Computed values

PET-OMat-S (machine-learned potential) predicts that ordered RhIn0.2Al0.8 (P4/mmm, no. 123) has a polycrystalline shear modulus in the Voigt-Reuss-Hill approximation of 83.63 GPa, a Young's modulus (Voigt–Reuss–Hill average) of 216.5 GPa, a second-order elastic constant C11 of 307.7 GPa, a second-order elastic constant C12 of 99.42 GPa, a second-order elastic constant C13 of 128.8 GPa and a second-order elastic constant C33 of 249.7 GPa.